We ran r2SCAN on Y2NiN2 in I4/mmm and found that its real part ε1 of the complex permittivity for 633 nm light is 1.5 and its imaginary part of the dielectric constant at a wavelength of 633 nm is 5.7.
We ran r2SCAN on hexagonal ScCo2Ga3 in No. 191 and found that its real part ε1 of the complex permittivity for 633 nm light is -0.81 and its imaginary part of the dielectric constant at a wavelength of 633 nm is 18.
When orthorhombic LaPd2In5 in No. 71 is calculated with r2SCAN, the real part ε1 of the complex permittivity for 633 nm light is -6.7 and the imaginary part of the dielectric constant at a wavelength of 633 nm is 26.
When RhCu2Zn6 in C2/m is calculated with r2SCAN, the real part ε1 of the complex permittivity for 633 nm light is -6.8 and the imaginary part of the dielectric constant at a wavelength of 633 nm is 20.
When orthorhombic La3Cu3Al in No. 63 is calculated with r2SCAN, the real part ε1 of the complex permittivity for 633 nm light is -9.1 and the imaginary part of the dielectric constant at a wavelength of 633 nm is 19.
We ran r2SCAN on monoclinic TaNiAu in No. 12 and found that its real part ε1 of the complex permittivity for 633 nm light is 12 and its imaginary part of the dielectric constant at a wavelength of 633 nm is 24.
We ran r2SCAN on Ni5Cu2Zn in I4/mmm and found that its real part ε1 of the complex permittivity for 633 nm light is -12 and its imaginary part of the dielectric constant at a wavelength of 633 nm is 19.
When orthorhombic Ba4Pd3Ag in No. 25 is calculated with r2SCAN, the real part ε1 of the complex permittivity for 633 nm light is 2.4 and the imaginary part of the dielectric constant at a wavelength of 633 nm is 12.
We ran r2SCAN on hexagonal Y3Pd2Ga3Ge in No. 189 and found that its real part ε1 of the complex permittivity for 633 nm light is -4.6 and its imaginary part of the dielectric constant at a wavelength of 633 nm is 25.
When BaCuP in P63/mmc is calculated with r2SCAN, the real part ε1 of the complex permittivity for 633 nm light is 13 and the imaginary part of the dielectric constant at a wavelength of 633 nm is 12.
We ran r2SCAN on rhombohedral ordered Ba0.25Sr0.75Pt2 in No. 160 and found that its real part ε1 of the complex permittivity for 633 nm light is -7.4 and its imaginary part of the dielectric constant at a wavelength of 633 nm is 25.
When rhombohedral Au2In3Sn in No. 160 is calculated with r2SCAN, the real part ε1 of the complex permittivity for 633 nm light is -19 and the imaginary part of the dielectric constant at a wavelength of 633 nm is 39.
We ran r2SCAN on cubic Ba6In2O in No. 225 and found that its real part ε1 of the complex permittivity for 633 nm light is -1.3 and its imaginary part of the dielectric constant at a wavelength of 633 nm is 11.
When orthorhombic La2Pt4Al5 in No. 69 is calculated with r2SCAN, the real part ε1 of the complex permittivity for 633 nm light is 0.15 and the imaginary part of the dielectric constant at a wavelength of 633 nm is 18.
When rhombohedral LaAu12Al6 in No. 166 is calculated with r2SCAN, the real part ε1 of the complex permittivity for 633 nm light is -18 and the imaginary part of the dielectric constant at a wavelength of 633 nm is 19.
We ran r2SCAN on LaRhCuSn2 in P4/nmm and found that its real part ε1 of the complex permittivity for 633 nm light is -1.8 and its imaginary part of the dielectric constant at a wavelength of 633 nm is 11.
We ran r2SCAN on Sn4SbAs5 in I4/mmm and found that its real part ε1 of the complex permittivity for 633 nm light is -29 and its imaginary part of the dielectric constant at a wavelength of 633 nm is 43.
When rhombohedral CaY3Cu4 in No. 166 is calculated with r2SCAN, the real part ε1 of the complex permittivity for 633 nm light is -3.1 and the imaginary part of the dielectric constant at a wavelength of 633 nm is 4.4.
We ran r2SCAN+rVV10 on 2H-vanadium(IV) telluride and found that its real part ε1 of the complex permittivity for 633 nm light is 8.6 and its imaginary part of the dielectric constant at a wavelength of 633 nm is 13.
When Ni4IrPt4 in I4/mmm is calculated with r2SCAN, the real part ε1 of the complex permittivity for 633 nm light is -18 and the imaginary part of the dielectric constant at a wavelength of 633 nm is 29.
We ran r2SCAN+rVV10 on Ag3TiTe4 in P-43m and found that its real part ε1 of the complex permittivity for 633 nm light is 12 and its imaginary part of the dielectric constant at a wavelength of 633 nm is 2.5.
We ran r2SCAN on orthorhombic Ti2Ni2Sn in No. 65 and found that its real part ε1 of the complex permittivity for 633 nm light is 6.1 and its imaginary part of the dielectric constant at a wavelength of 633 nm is 25.
We ran r2SCAN on hexagonal Zr2CuZn3 in No. 194 and found that its real part ε1 of the complex permittivity for 633 nm light is -4.9 and its imaginary part of the dielectric constant at a wavelength of 633 nm is 17.
We ran r2SCAN on tetragonal Y3Ag2Au in No. 123 and found that its real part ε1 of the complex permittivity for 633 nm light is -4.0 and its imaginary part of the dielectric constant at a wavelength of 633 nm is 5.9.
We ran r2SCAN on hexagonal ZrIrIn in No. 189 and found that its real part ε1 of the complex permittivity for 633 nm light is 20 and its imaginary part of the dielectric constant at a wavelength of 633 nm is 22.
We ran r2SCAN on orthorhombic BaAgIn2Sn in No. 44 and found that its real part ε1 of the complex permittivity for 633 nm light is 5.2 and its imaginary part of the dielectric constant at a wavelength of 633 nm is 25.
We ran r2SCAN on Mg4PdAg3 in P4/mmm and found that its real part ε1 of the complex permittivity for 633 nm light is -13 and its imaginary part of the dielectric constant at a wavelength of 633 nm is 11.
We ran r2SCAN+rVV10 on orthorhombic PtVSe5 in No. 63 and found that its real part ε1 of the complex permittivity for 633 nm light is 5.9 and its imaginary part of the dielectric constant at a wavelength of 633 nm is 14.
We ran r2SCAN on Ti3Ru5P4 in Pm and found that its real part ε1 of the complex permittivity for 633 nm light is 9.0 and its imaginary part of the dielectric constant at a wavelength of 633 nm is 30.
When orthorhombic Y3Cu6Sn5 in No. 71 is calculated with r2SCAN, the real part ε1 of the complex permittivity for 633 nm light is 0.25 and the imaginary part of the dielectric constant at a wavelength of 633 nm is 21.
We ran r2SCAN+rVV10 on CaAg2BiSb in P4/nmm and found that its real part ε1 of the complex permittivity for 633 nm light is 11 and its imaginary part of the dielectric constant at a wavelength of 633 nm is 17.
We ran r2SCAN on La2Mg3Al in R-3m and found that its real part ε1 of the complex permittivity for 633 nm light is -10 and its imaginary part of the dielectric constant at a wavelength of 633 nm is 20.